{"compound": "Mo2As3", "space_group": "C2/m", "system": "r2SCAN structure, axes b < c < a", "method": "HSE", "average carrier speed at the Fermi level [×10⁵ m/s]": 3.38}
{"compound": "one H2 molecule on free-standing graphene with a six-atom hole (one ring)", "system": "at its physisorption site", "method": "rev-vdW-DF2 on r2SCAN+rVV10 geometries", "remark": "the molecule can also react with the sheet", "size of the largest atomic moment that opposes the main one (in its PAW sphere) [μB]": 0.51, "size of the largest atomic moment (in its PAW sphere) [μB]": 0.51}